Calculations on cubic perovskite CaTlF3 with WC yield a calculated minimum direct band gap of 4.365 eV.
With revPBE, we obtain for NbPb2BiO6 in P4/mmm, No. 123 an electronic density of states near the Fermi level (within about 0.2 eV) of 0.183 states/eV per atom.
With DFT-PBEsol, we obtain for AlFe3H in Pm-3m, No. 221 ([110] axis strained uniaxially by -2.4%) a calculated bandgap of 0.00 eV.
Calculations on AlGaSb2 in P-4m2, No. 115 with DFT-PBE yield an elastic stiffness constant C33 of 74.46 GPa and an elastic stiffness constant C44 of 36.21 GPa.
With MACE-MPA-0 (machine-learned potential), we obtain for Al2RuLa3O9 in P4/mmm, No. 123 a minimum optical phonon frequency ω_min at the Γ point (imaginary modes negative) of 37.13 cm⁻¹.
With SevenNet-l3i5 (machine-learned potential), we obtain for WTiN2 in Pmm2, No. 25 an average volume per atom of 10.3 Å^3/atom.
With PW91, we obtain for WTi in Cmme, No. 67 an electronic density of states near the Fermi level (within about 0.2 eV) of 1.397 states/eV per atom and a mean carrier speed at the Fermi energy of 2.892 10⁵ m/s.
With rev-vdW-DF2, we obtain for TaNbSeSTe2 in P3m1 (at 2 GPa) an electronic density of states near the Fermi level (within about 0.4 eV) of 0.778 states/eV per atom.